Simulation summary

CoBa4 in Pm-3m, #221
functional: GGA-PBEsol
bulk modulus: 14 GPa

SnS2 (stannic sulfide) in Fd-3m, #227, at p = 3 GPa
functional: PBEsol+D3(BJ)
volume: 21.1 Å³/atom

CdMn3Ge2 in P6/mmm, #191
functional: LDA
orbital moment of the most magnetic element: 0.015 μB
Poisson's ratio (Hill average): 0.221
longitudinal speed of sound in a polycrystal: 5.094 km/s
transverse speed of sound in a polycrystal: 3.049 km/s
elastic Debye temperature: 408.7 K

ZnCu2CdO4 in Cmmm, #65
functional: GGA-PBEsol
formation energy: -0.77 eV/atom

O (oxygen) in P4_2/mnm, #136, at p = 4 GPa
functional: LDA+SOC
largest spin moment on one atom: 0.799 μB
largest orbital moment on one atom, in size: 0.001 μB

BiZnSrH in P3m1, #156
functional: GGA-PBEsol
lattice constant a: 4.494 Å
lattice constant c: 4.973 Å
density: 6.931 g/cm³
mean distance to the nearest neighbour: 2.175 Å

PdTbC2 in Amm2, #38
functional: r²SCAN
density of states within about 0.2 eV of the Fermi level: 0.850 states/eV per atom
mean Fermi velocity: 1.509 10⁵ m/s
spin polarisation near the Fermi level: -65.31 %
largest spin moment on one atom: 5.858 μB

C4H8N10O8 in P-1, #2, +3% (001) biaxial strain, out-of-plane dimension fixed
functional: DD-r2SCANH
calculated smallest direct gap: 5.606 eV

Mg2NiGaO6 in R3
functional: GGA-PBEsol
volume: 9.6 Å³/atom

Pb2CdS3 in I4/mmm, +1% biaxial strain in the (110) plane
functional: DSH
calculated smallest direct gap: 1.634 eV

Ir2MgCa5O12 in P1, #1
functional: GGA-PBEsol
volume: 13.2 Å³/atom

ordered TiSi0.5Ge0.5 in Pmmm, #47, sheared by +4.5% between the [001] and [100] axes
functional: r²SCAN
density of states within about 0.2 eV of the Fermi level: 0.537 states/eV per atom
mean Fermi velocity: 3.773 10⁵ m/s
energy relative to the unstrained cell: 5.763 meV/atom
shear stress: 2.573 GPa

Ti2NbSiGe5 in C2, at 8 GPa
functional: MACE-MPA-0 (machine-learned potential)
volume: 15.1 Å³/atom

Au2Cu2SnBi in Cmmm
functional: PET-OMat-S (machine-learned potential)
volume: 19.7 Å³/atom

CuNb3 in Pm-3n, #223, constrained to the Nb3Au lattice
functional: PET-OMat-S (machine-learned potential)
shear modulus (Hill average): 48.52 GPa
Young's modulus (Hill average): 129.1 GPa
elastic constant C11: 239.6 GPa
elastic constant C12: 71.09 GPa
elastic constant C44: 32.95 GPa
Poisson's ratio (Hill average): 0.331

Al2NbTi3 in P4/mmm, #123
functional: r²SCAN
density: 4.837 g/cm³
mean distance to the nearest neighbour: 2.779 Å
lattice constant a: 3.257 Å
lattice constant c: 9.402 Å
mean distance from the Nb site to its 14 nearest neighbours: 2.957 Å

Ga2SnGeP4 in Fmm2, #42
functional: rMS-RPBEl
density of states within about 0.2 eV of the Fermi level: 0.244 states/eV per atom

LiAlSe2 (lithium aluminum diselenide) in Aem2, #39
functional: LDA
onset of strong absorption (10 per μm): 3.440 eV
reflectance at 589 nm: 20.58 %
refractive index at 589 nm: 2.661
extinction coefficient at 589 nm: 0.014
refractive index at 193 nm: 2.185
extinction coefficient at 193 nm: 1.963

ordered Sc0.25In0.75N in P-43m, #215
functional: LDA
volume: 14.7 Å³/atom

FeIn2S4 (iron diindium tetrasulfide) in I-4, #82
functional: MACE-MPA-0 (machine-learned potential)
volume: 25.1 Å³/atom

In3GaBi4 in R-3m, on the lattice of In3GaSb4
functional: r²SCAN
mean distance to the nearest neighbour: 2.978 Å
mean distance from the Bi site to its 6 nearest neighbours: 3.004 Å

CdNi3 in I4/mmm, #139
functional: r²SCAN
longitudinal speed of sound in a polycrystal: 4.971 km/s
transverse speed of sound in a polycrystal: 2.361 km/s
elastic Debye temperature: 339.6 K

anticotunnite dilithium oxide, -1.5% equibiaxial strain in (100)
functional: HSE06+BSE
binding energy of the lowest direct exciton: 1.117 eV
energy of the lowest bright exciton: 6.768 eV
refractive index at 589 nm with excitons: 1.859
measured: unstrained Li2O (Fm-3m): refractive index 1.644 (at 589.3 nm, 293 K)

C22H14N2 in P2_1/c, #14, at p = 2 GPa
functional: non-SCC DFTB+LJ (tight binding)
remark: doubtful
mean electron effective mass: 6.68 m_e

FeBe5 in F-43m, #216, +3% [001] uniaxial strain
functional: HSE12s
net magnetic moment: 0.42 μB/atom

Ag2Ga2S3Se in R3m
functional: r2SCAN+D3(BJ)
volume: 23.4 Å³/atom

C18H10F2N2O4 in P-1, #2, at p = 1 GPa
functional: rVV10
remark: without LO-TO splitting
highest zone-center phonon frequency: 3185 cm-1

Sc5CoGa4 in P4/mmm, -3% biaxial strain in the (001) plane
functional: LDA (VWN)
net magnetic moment: 0.05 μB/atom

PbGaKS4 in I-4, #82, constrained to the KGaSnS4 lattice
functional: BEEF-vdW
remark: doubtful
hole mass (harmonic mean over directions): 1.705 m_e

Cs2SiF6 in Fm-3m, +2% biaxial strain in the (111) plane
functional: GGA-PBEsol
calculated smallest direct gap: 7.086 eV

Tl2Li2SiS6 in Cc, #9
functional: LDA
mean electron effective mass: 0.33 m_e

Ru3Mo in Pmm2, #25, -1% [010] uniaxial strain
functional: r²SCAN
density of states within about 0.2 eV of the Fermi level: 0.870 states/eV per atom
mean Fermi velocity: 4.699 10⁵ m/s
energy relative to the unstrained cell: 2.454 meV/atom
uniaxial stress, positive in tension: -5.362 GPa